binary-encounter-Bethe (BEB) theory on Hartree-Fock orbitals with an ωB97M-V threshold gives gaseous BaH (name: barium monohydride) (remark: not checked against measurements; too low, as an outer core shell is left out) a Maxwellian electron-impact ionization rate coefficient at T_e = 2 eV of 8.4e-15 m³/s, a Maxwellian electron-impact ionization rate coefficient at T_e = 3 eV of 2.4e-14 m³/s, a Maxwellian electron-impact ionization rate coefficient at T_e = 5 eV of 6.3e-14 m³/s and a Maxwellian electron-impact ionization rate coefficient at T_e = 10 eV of 1.4e-13 m³/s.
transition-state theory on ωB97M-V//r2SCAN+rVV10 gives (cyclopentadienyl)tris(dimethylamido)hafnium adsorbed on a full inhibitor layer of benzenethiol (bound by PhSH + OH* → C6H5S* + H2O; 4.2 per nm²) on a-HfO₂ with a surface OH coverage of 6.7 per nm² (lateral cell area 1.19 nm², under 10 Pa of gas) (remark: not checked against measurements; one patch of a glass that a learned potential made; with estimated vibrations) a log10 θ_mol,eq (fractional, non-reactive) at 250 °C of -7.0.
HISS predicts that nickel substituting for silicon (Ni_Si) in zinc-blende SiGe (space group F-43m, no. 216) (ordered alloy, total magnetic moment 2 μB for q = 0 and 1 μB for q = -1) (remark: the same atoms are lower as another defect; the spin is unsure; from an extrapolated curve; such barriers missed their lab check, and real ones can be far lower) has a ΔE_b for hole capture, q = -1 (classical, from potential energy curves along the configuration coordinate) of 0.36 eV.
r2SCAN+rVV10 gives one HF molecule in porous organosilicate glass (SiCOH) with two methyl groups to three Si (modelled as Si27C18O45H54) (at one cell's lowest site, centred 2.65 Å from the nearest atom of the undisturbed glass, closest contact H to O 1.66 Å) (remark: not checked against measurements; the glass is a bond-switching model) an incorporation energy relative to the isolated gas species (negative if bound) of -0.51 eV and a zero-point correction to the dissolution energy of 0.07 eV.
optB88-vdW//rev-vdW-DF2 gives the AlHCl₂ adsorbate on the Al/Co-terminated CoAl(110) facet (remark: the same calculation in rev-vdW-DF2 missed its lab check) an adsorption energy (negative values indicate binding) of -2.67 eV and an energy of formation from Al(s), HCl(g) and H₂(g) of -4.58 eV.
r2SCAN predicts that an In atom (bonded to 5 O at 2.10 to 2.21 Å) in a-InGaZnO₄ at a low density of 4.75 g/cm³ (quenched sample no. 4, free of defects) (remark: such values missed their lab check, which had only other elements; a learned potential made the glass) has a C_Q(¹¹⁵In) of -175 MHz and a quadrupolar asymmetry of 0.48.
r2SCAN-D4//ωB97X-D3(BJ) predicts that the gas-phase dissociative electron attachment e⁻ + SbCl2(NMe2) → SbCl(NMe2)⁻ + Cl (remark: not checked against measurements) has a reaction threshold energy from thermochemistry at 0 K of 2.08 eV.
HSE06-D3//r2SCAN+rVV10 predicts that HCl on mixed F/NH-terminated β-Si₃N₄(0001), 6.0 F and 6.0 NH per nm² (molecular adsorption, coverage 0.67 nm⁻²) (remark: not checked against measurements) has an E_ads (negative for stable adsorption) of -0.28 eV.
r2SCAN-D4//ωB97X-D3(BJ) predicts that the gas-phase DEA pathway from TeH(SiH₃) to the fragment anion SiH₃⁻ and its neutral counterpart TeH (remark: not checked against measurements) has a reaction threshold energy from thermochemistry at 0 K of 1.25 eV.
LDA gives a coherent rutile TiO₂/SiO₂ multilayer with periodic (001) stacking (period of 3 + 1 cation planes, relaxed to zero stress, Amm2 symmetry, axes referred to ideal rutile with a ≤ b) (remark: the same calculation in r2SCAN+rVV10 missed its lab check; the cell is polar, so this may be a frozen ferroelectric's response; undoped rutile TiO2 comes out much too soft) a frequency of the soft mode polarized along a of 186 cm-1, a soft TO mode frequency for E ∥ b of 186 cm-1, a soft-mode frequency (E ∥ c) of 149 cm-1, an a-axis soft-mode contribution normalized to the a-axis ionic dielectric constant of 0.30, a soft-mode share of the b-axis lattice permittivity of 0.30 and a c-axis soft-mode contribution normalized to the c-axis ionic dielectric constant of 0.60.
DD-PBE0 gives the N_O defect in a-In-Zn-O (In/Zn = 1/2) (at an O site with original bond lengths of 1.92, 1.99 and 2.06 Å (Zn–O) and 2.28 Å (In–O)) (remark: a learned potential made the glass; not checked against measurements, and a related check on crystals missed; one site in one model) a reaction energy E_r for occupying the vacant O site from ½N₂ (charge state going from 0 to -1, electron chemical potential at the CBM, negative if downhill) of 0.45 eV and a reaction energy E_r for occupying the vacant O site from ½N₂ (charge state going from +2 to -1, electron chemical potential at the CBM, negative if downhill) of 0.26 eV.
B2GP-PLYP-D3(BJ)//ωB97X-D3(BJ) predicts that the gas-phase dissociative electron attachment e⁻ + InCl2(OSiH3) → InCl2⁻ + SiH3O (remark: not checked against measurements) has a reaction threshold energy from thermochemistry at 0 K of 0.38 eV.
r2SCAN on HSE06 geometries gives substitutional gallium neighboring iron in an interstitial position (Ga_Si–Feᵢ) in diamond cubic Si (space group Fd-3m, no. 227) (charge +1, spin 2, about Cs symmetry, nucleus: Ga with 4 Si at 2.34 to 2.49 Å and 1 Fe at 2.43 Å, part of the defect, 2.43 Å from the atom with the most spin) an integrated spin magnetization in the atom's Voronoi volume of 0.091 electrons.
r2SCAN predicts that polar orthorhombic HfO₂ (space group Pca2_1) with 3.12% of the cations replaced by Al and 3.12% by Ta (zero external stress, single Hf₃₀AlTaO₆₄ SQS cell, concerted ferroelectric switching by O migration across the cation layers via Pbcm) (remark: not checked against measurements) has an energy barrier for polarization reversal of 176.7 meV per formula unit, a ΔE between final and initial polarization states, E_final − E_initial, with dopants kept on their original sites of -1.9 meV per formula unit and a c-axis spontaneous polarization, half the polarization change on switching of 72.4 μC/cm2.
PBE0-D3(BJ)//ωB97X-D3(BJ) predicts that the gas-phase DEA reaction C₂HF₃ + e⁻ → C₂F₃ + H⁻ (parent molecule: trifluoroethylene) (remark: not checked against measurements) has a reaction threshold energy from thermochemistry at 0 K of 4.27 eV.
r2SCAN+rVV10 gives the ligand transfer F* + Hhfac → hfac* + HF, which hands hfac to a top In atom (originally bonded to 3 O and 3 F) on fluorinated (111) surface of cubic bixbyite In₂O₃, 3.4 F atoms/nm² (surface area of 1.78 nm² per cell) (remark: the ligand ends on another atom) a ΔE_ZPE for the reaction, from isolated reactants to isolated products of -0.10 eV.
harmonic transition-state theory on RPBE//rev-vdW-DF2 gives breakdown of Al(CH₃)Cl already adsorbed on Al/Ni-terminated NiAl(110) into AlCl* and CH₃* a log10(k_1/s⁻¹), forward step, T = 200 °C of 3.1, a log10(k_1/s⁻¹), forward step, T = 300 °C of 4.7, a log10(k_1/s⁻¹), forward step, T = 400 °C of 5.8 and a log10 of the reverse rate coefficient in s⁻¹ per surface site at 300 °C, for unit coverages of the reacting species of 11.3.
rev-vdW-DF2 gives the CHCCH adsorbate on the N/Ti-terminated TiN(100) facet a net QTAIM charge on the adsorbate of -0.91 e, an adsorption-induced work function change at a coverage of one adsorbate per 1.07 nm² of 0.56 eV and a harmonic ν_max of the adsorbate of 3084 cm-1.
harmonic transition-state theory on optB88-vdW//rev-vdW-DF2 predicts that *BHI → *BI + *H over Mo(110) (remark: the same calculation in rev-vdW-DF2 missed its lab check on barriers; the barrier may be far too high, as the path may not begin at the reactant's lowest pose; only an estimate, as no saddle converged) has a log10(k_1/s⁻¹), forward step, T = 200 °C of 9.2, a log10(k_1/s⁻¹), forward step, T = 300 °C of 9.8, a log10(k_1/s⁻¹), forward step, T = 400 °C of 10.3 and a log10 of the reverse rate coefficient in s⁻¹ per surface site at 300 °C, for unit coverages of the reacting species of 9.2.
ωB97X-D3(BJ) gives gaseous Se(iPr)2⁻ (doublet, in loosely held pieces, anion of: diisopropylselenium) (remark: the ion is at best metastable) a Hirshfeld partial charge on selenium of -0.57 e and a Hirshfeld spin on Se of 0.02.
rev-vdW-DF2//r2SCAN+rVV10 gives the reaction O-H* + Ru(EtCp)2 → O-Ru(EtCp)* + EtCpH (Ru(EtCp)2 = bis(ethylcyclopentadienyl)ruthenium) at a full inhibitor layer of butanoic acid (bound by nPrCOOH + OH* → C4H7O2* + H2O; 3.4 per nm²), less one molecule per cell, on amorphous SiO2 with 4.1 OH per nm² (1.45 nm² cell) (remark: not checked against measurements; one patch of a glass that a learned potential made; the slab has a lower form) a final-state energy with products adsorbed, relative to reactants at infinite separation of 0.53 eV.
a mean-field microkinetic model on RPBE//rev-vdW-DF2 (worse than guessing on published processes) predicts that MoSi₂ thermal ALD with alternating MoCl₄ and SiH₃Cl pulses, MoCl₄ first, on Si-terminated tetragonal MoSi₂(112) (doses: 10 Pa for 2 s then 100 Pa for 10 s, with 5 s purges) (remark: this model missed its lab check; some by-products' volatility is assumed; saturation is unsure, as dense layers rebuild the surface; no growth of MoSi2; that may be false, as this functional puts deposition too far uphill) has a net growth per cycle (GPC) of Mo at 300 °C of 0.00 atoms/nm², a net growth per cycle (GPC) of Si at 300 °C of 0.00 atoms/nm², a net growth per cycle (GPC) of Mo at 400 °C of 0.095 atoms/nm² and a net growth per cycle (GPC) of Si at 400 °C of 0.038 atoms/nm².
ωB97X-D3(BJ) gives gaseous TaF5(py) (name: pentafluoro(pyridine)tantalum) a zero-point energy of 2.815 eV.
r2SCAN+rVV10//rev-vdW-DF2 predicts that SiH₂CH₃* → SiHCH₃* + H* on the Si-terminated Mo₃Si(110) surface (remark: the same calculation in rev-vdW-DF2 missed its lab check; the top lies below the separated reactants or products) has an E_TS − E_IS, with the adsorbed reactant as initial state of 0.12 eV.